Q: What does HISS give for a Si dangling bond (backed by two Si and one O) near the interface of HfO2/SiO2 on Si(001) (0.6 Å into the Si from interface 1, the upper (001) face of Si against SiO2, total charge 0, reaction: Si• + H2S → Si-SH + H) (remark: one path at one site in one model; the released atom ends up bonded, not free; more than one step, with one saddle converged; not checked against measurements)?
A: The energy of the transition state relative to the neutral dangling bond alone and H2S in the gas is 1.27 eV.

Q: What does HSE06 hybrid DFT give for •Si≡(Ge,O,Si) dangling bond near the interface of the HfO$_{2}$/SiO$_{2}$/Si$_{0.75}$Ge$_{0.25}$(001) stack with the Si$_{0.75}$Ge$_{0.25}$ strained to Si (0.6 Å into the Si0.75Ge0.25 from interface 1, the upper (001) face of Si0.75Ge0.25 against SiO2, total charge 0, reaction: Si• + H2S → Si-SH + H) (remark: one path at one site in one model; the released atom ends up bonded, not free; an end point may not be fully relaxed; more than one step, with one saddle converged; not checked against measurements)?
A: The energy of the transition state relative to the neutral dangling bond alone and H2S in the gas is 1.33 eV.